Calculated properties

At the DFT (LDA) level, anatase TiO2 with 1 Sc for Ti and 1 Sb for Ti in 16 formula units (lowest arrangement found, stress-free, space group Pm, the ideal anatase cell's axes a ≤ b) (remark: not checked against measurements; includes local shifts around the defects) shows an average polar displacement of Ti along a of 0.000 Å, an average b-axis polar displacement of titanium atoms of 0.004 Å, an average Ti polar off-centering along c of 0.004 Å and a P_ion (formal charges) of 1.0 μC/cm².
According to rev-vdW-DF2, CH2CNCCH2 on Co/Si-terminated CoSi2(110) has a net atoms-in-molecules (AIM) charge of the adsorbate of -2.08 e, an adsorption-induced work function change at a coverage of one adsorbate per 1.21 nm² of -0.40 eV and a maximum harmonic vibrational wavenumber of the adsorbate of 3120 cm^-1.
At the r2SCAN+rVV10 level, the Al(001)/PbTiO3(001)/SrRuO3(001) capacitor, listed top to bottom, with SrO-ended SrRuO3 and tetragonal P4mm PbTiO3, in short circuit (17 cation planes thick, ending in TiO2, cubic perovskite SrRuO3 and fcc Al strained to fit the film, abrupt single-domain model, polarized away from the top interface, at the interface that the polarization points toward) (remark: not checked against measurements; an electrode reconstructed) shows an areal density of contacts between titanium in the film and oxygen in the electrode of 6.6 per nm², a length of the shortest contact between titanium in the film and oxygen in the electrode of 1.80 Å, an average Ti(film)–O(electrode) contact distance of 1.80 Å, an areal density of contacts between oxygen in the film and strontium in the electrode of 26.6 per nm², a length of the shortest contact between oxygen in the film and strontium in the electrode of 3.01 Å and an average O(film)–Sr(electrode) contact distance of 3.01 Å.
At the DFT-PBEsol level, anatase TiO2 with 2 La for Ti and 1 W for Ti in 8 formula units (lowest arrangement found, stress-free, space group P1, the ideal anatase cell's axes a ≤ b, single domain at 0 K and fixed strain) (remark: the same calculation in r2SCAN+rVV10 missed its lab check; the anatase cell is probably only metastable; the anatase cell is partly reconstructed) shows a mean static relative permittivity of 19.6, a static dielectric tensor component ε_aa of 25.8 and a total (electronic + ionic) dielectric constant along b of 16.3.
At the r2SCAN+rVV10 level, Hf(NMe2)4 adsorbed on GaN(0001), with three F for every four top Ga atoms (intact molecule, surface coverage 0.95 nm^-2) (remark: partly dissociated, with a bond stretched by over 18%; the slab has an unscreened polarization field; a bond of the surface opens) shows an adsorption-induced deformation energy of the surface of 3.37 eV, an adsorbate preparation energy of 3.14 eV, an interaction term of the adsorption energy, with adsorbate and surface in their deformed geometries of -11.72 eV and a dispersion component of the adsorption energy from the nonlocal correlation functional of -1.13 eV.
At the G₀W₀@r2SCAN + r2SCAN+rVV10 relaxation energies level, Mo in an interstitial position in Ge4SSe3 (P-1) (chemically ordered alloy) (remark: a lower state may be missing; less sure for a partly filled d or f shell; not converged with the cell's size; not checked against measurements) shows a transition level ε(0/2−) measured from the VBM of 1.18 eV.
At the ωB97X-D3(BJ) level, the gas-phase reaction of WOF4 with CH3C(O)OH giving WO(CH3C(O)O)F3 and HF shows a reacting W-F bond length in reactant 1 of 1.85 Å, a Mayer bond order (MBO) of the reactive W–F bond in the first reactant of 1.02, an atomic charge of W in the first reactant from Hirshfeld population analysis of 1.01 e, a length of the reacting H–O bond in the second reactant of 0.97 Å and a Mayer bond order (MBO) of the reactive H–O bond in the second reactant of 0.95.
According to r2SCAN on HSE06 geometries, a substitutional Cu impurity at the Y site in cubic O3Y2 (Ia-3) (charge -1, spin 1/2, on the Y site with 6 O at a mean 2.28 Å, about C1 symmetry, nucleus: Y with 6 O at 2.24 to 2.33 Å, 3.57 Å from the atom with the most spin) has an atomic spin population (Voronoi partitioning) of 0.002 electrons.
At the r2SCAN+rVV10 level, the band of the antisymmetric As-H stretch of AsH2 bonded to Si (one mode per cell) at the reacting site after the step AsH3(g) → AsH2* + H* (at an adatom and the nearest rest atom (bare Si and bare Si)) on clean silicon (111)-2×2 with adatoms (lateral cell size 1.5 nm²) (remark: the product may have lower forms) shows a harmonic vibrational frequency of 2178 cm^-1, an anharmonicity-corrected wavenumber (Morse model) of 2101 cm^-1 and a harmonic frequency with H replaced by D of 1551 cm^-1.
At the DFT (r2SCAN) level, an O atom (bonded to 1 In, 2 Ga and 1 Zn; 2.62 Å from the defect) at interstitial H (charge +1; as a hydroxyl; nearest metals Ga at 2.3 Å, In at 2.5 Å, Zn at 2.5 Å, In at 2.8 Å and In at 3.4 Å) in InGaZnO4 with an amorphous structure (remark: such values missed their lab check; a learned potential made the glass; includes a lasting rearrangement of the glass) shows a ¹⁷O C_Q of -4.01 MHz and an asymmetry parameter η of the electric field gradient tensor of 0.21.
At the optB86b-vdW on r2SCAN geometries level, Fe in an interstitial position in Pd2Si (P-62m) (remark: not checked against measurements) shows a heat of solution of Fe from bulk iron of 1.01 eV.
According to harmonic transition-state theory on optB88-vdW//rev-vdW-DF2, the reaction ZrCp2Cl2* + SiCl3* → ZrCp2Cl* + SiCl4* on Si-terminated ZrSi2(021) (axes c < a < b) (remark: the same calculation in rev-vdW-DF2 missed its lab check on barriers) has a log10 of the forward rate constant in s⁻¹ at 200 °C, per site at unit coverages of -0.8, a log10 of the forward rate constant in s⁻¹ at 300 °C, per site at unit coverages of 1.4 and a log10 of the forward rate constant in s⁻¹ at 400 °C, per site at unit coverages of 2.9.
At the r2SCAN+rVV10 on r2SCAN geometries level, one impact of a neutral 25 eV Ar atom on initially bare monoclinic HfO2(-111), after adding 10.7 HF per nm² (at normal incidence, lateral offsets 1.26 Å from H (0.3 Å down from the top) and 1.79 Å from F (0.2 Å down from the top), surface at 0 K) (remark: not checked against measurements; a longer run might end differently; one trajectory, not a mean) shows a total-energy difference, final state (relaxed slab, departed species at rest) minus initial state (undisturbed slab, free projectile) of 3.83 eV.
According to B2GP-PLYP-D3(BJ)//ωB97X-D3(BJ), the gas-phase dissociative ionization e⁻ + CuF(hfac) → Cu(hfac)⁺ + F + 2 e⁻ (hfac: hexafluoroacetylacetonato) (remark: not checked against measurements) has a thermodynamic threshold (T = 0 K) of 12.69 eV.
At the DFT-PBEsol level, the band of the Al-O stretch of OH bonded to two Al and Ru (2 modes per cell) at the reacting site after the step Ru(dmbd)(CO)3 → Ru(dmbd)(CO)2* + CO (dmbd = 2,3-dimethylbutadiene) on hydroxylated (0001) surface of α-Al2O3 at a bridging OH coverage of 15.3 nm⁻² (lateral cell size 1.4 nm²) (remark: the product may have lower forms) shows a mean bond length ⟨r⟩ of the stretching bonds of 1.892 Å.
According to harmonic transition-state theory on optB88-vdW//rev-vdW-DF2, the surface step SiH4* + F* → SiH3* + HF* on Si-terminated tetragonal WSi2(112) with 16.9 F per nm² already adsorbed (simulation cell of 1.24 nm² in the surface plane) (remark: the same calculation in rev-vdW-DF2 missed its lab check on clean surfaces' barriers; the surface itself rearranges; the layer rearranges into a higher form than its reference, and a lower one may exist; the layer has a lower arrangement that the search missed; may include a further rebuilding of the surface) has a log10 of the site-normalized backward rate constant in s⁻¹ at unit coverages, 300 °C of -1.4.